- zinc-blende Ge$_{0.5}$Si$_{0.5}$, Cr incorporated on the Si sublattice, ordered host lattice, charge-neutral defect with 2 unpaired electron spins, N$_{defect}$ = 1 x 10^20 cm^-3: PBEsol (partly with r2SCAN force constants) + T-matrix and Boltzmann transport (remark: the same calculation in r2SCAN missed its lab check; leaves out scattering by the defect's spin or reorientation; from a small supercell, whose images affect the defect strongly; the real, disordered material conducts heat much less well) lattice thermal conductivity at 300 K (with only the defect's mass change) 96.9 W/(m K), lattice thermal conductivity at 300 K (with only the defect's force-constant change) 47.1 W/(m K)
- H-terminated Si(100)-(2×1) (one H per dimer atom), O atom (in O3Ru; bonded to Ru, and to Si of the surface) of reacted RuO4 (split into O2Ru (on Si) and 2 × O (on Si)), adsorption density 0.85 nm⁻²: r2SCAN ΔSCF on r2SCAN+rVV10 geometries (remark: its lab check passed, but had no case like this; other products may be lower) core-level O 1s binding energy (from the vacuum level of the adsorbate-free surface, calibrated to one measured line) 534.48 eV
- alpha-alumina [R-3c], Ge incorporated on the Al sublattice, using elemental reference phases for the atomic chemical potentials: r2SCAN with HSE06 band edges (remark: not checked against measurements) formation energy with Fermi level in mid gap 5.05 eV, most stable charge with Fermi level in mid gap 1 e
- In-Ga-O in the amorphous phase (In:Ga at. ratio 1:5), Ga atom (bonded to 4 O; 3.40 Å from the defect) at interstitial H (charge +1; as a hydroxyl; nearest metals Ga at 2.4 Å, Ga at 2.5 Å, In at 2.5 Å, Ga at 2.8 Å and Ga at 2.9 Å): LAK on r2SCAN geometries (remark: such values missed their lab check; a learned potential made the glass) quadrupole coupling C_Q of ⁷¹Ga 21.7 MHz
- single N-for-O substitution in an amorphous oxide with cation composition In:Ga:Zn = 4:2:3, on O site, pre-defect bond distances to Ga/In/In = 1.85/2.09/2.14 Å: HSE06 (remark: a learned potential made the glass; not checked against measurements, and a related check on crystals missed; a single hole may be bound too weakly; one site in one model; includes a lasting rearrangement of the glass) transition level below conduction band (0/-1) 0.38 eV, transition level above valence band (0/-1) 1.83 eV
- alpha-germanium telluride [R3m], Fe incorporated on the Ge sublattice, at the chemical-potential limit giving the lowest formation energy, Δμ(Fe) = -0.13 eV, Δμ(Ge) = 0 eV (elemental references): r2SCAN+rVV10 with HSE06 band edges (remark: not checked against measurements) formation energy with Fermi level at valence band top (charge +1) 0.91 eV, formation energy with Fermi level at valence band top (charge 0) 0.74 eV, formation energy with Fermi level at valence band top (charge -1) 1.23 eV, formation energy with Fermi level in mid gap 0.74 eV
- adsorbed CH$_{3}$C on Mo(110): optB88-vdW//rev-vdW-DF2 (remark: the same calculation in rev-vdW-DF2 missed its lab check) formation energy (against CH4(g) and H2(g)) 0.74 eV
- interstitially incorporated In in H-containing amorphous SiBCN (8% H), charge state +1, averaged over cells: r²SCAN (remark: the glass is a bond-switching model; the guest binds to a flaw of the glass in some cells) Bader charge of In (at the start of migration) 0.74 e, net spin moment (at the start of migration) 0 μB, distance from In to its nearest atom (at the start of migration) 2.42 Å, strain energy of the glass (at the start of migration) -0.15 eV